vdW-DF-cx gives TlF (Pbcm) a calculated band gap of a free layer of 3.66 eV. r2SCAN+D4 predicts that PtTeS (P3m1) (orbitals: Pt S Te) has a calculated band gap of a free layer of 1.06 eV. r2SCAN+rVV10 gives HfS2 (P63/mmc) a calculated band gap of a free layer of 1.37 eV.